Calculated properties

the calcium niobium oxide Ca4Nb2O9 (P6_3/m, No. 176) was studied in SevenNet-l3i5 (machine-learned potential), where its shear modulus (Hill average) equals 44.78 GPa, its Young's modulus (Hill average) equals 116.4 GPa, its elastic constant C11 equals 194.5 GPa, its elastic constant C12 equals 97.15 GPa, its elastic constant C13 equals 52.65 GPa and its elastic constant C33 equals 120.4 GPa.
the Co-Sn-Al compound Co7SnAl4 (P-3m1, No. 164) was studied in r²SCAN (remark: doubtful), where its shear modulus (Hill average) equals 81.09 GPa, its Young's modulus (Hill average) equals 206.7 GPa, its elastic constant C11 equals 301.9 GPa, its elastic constant C12 equals 87.27 GPa, its elastic constant C13 equals 74.61 GPa and its elastic constant C33 equals 300.0 GPa.
the strontium indium tin oxide SrIn2SnO6 (R-3, No. 148) was studied in SevenNet-0 (machine-learned potential), where its shear modulus (Hill average) equals 41.74 GPa, its Young's modulus (Hill average) equals 108.3 GPa, its elastic constant C11 equals 206.5 GPa, its elastic constant C12 equals 87.77 GPa, its elastic constant C13 equals 42.09 GPa and its elastic constant C33 equals 107.1 GPa.
Within PET-OMAD-S (machine-learned potential), the Ti-Mg compound Ti5Mg3 (Cmmm, No. 65) is found to have a shear modulus (Hill average) of 36.19 GPa, a Young's modulus (Hill average) of 93.96 GPa, a Poisson's ratio (Hill average) of 0.298, a longitudinal speed of sound in a polycrystal of 5.885 km/s, a transverse speed of sound in a polycrystal of 3.157 km/s and an elastic Debye temperature of 401.6 K.